Compound	Space group	Theory	Result
rhombohedral Br1 Zr1	R-3m, #166	r2SCAN+rVV10	photon-energy span of the hyperbolic band 0.00 eV; CIELAB chroma 8; CIELAB lightness 66; a* -1; b* component in CIE L*a*b* color space -8; flat-surface absorptance averaged over the solar spectrum 65 %
Y2Os3Be	P63/mmc	r²SCAN	photon-energy span of the hyperbolic band 0.00 eV; CIELAB chroma 5; CIELAB lightness 79; a* 5; b* component in CIE L*a*b* color space 0.00; minimum plasma frequency over polarization directions 2.80 eV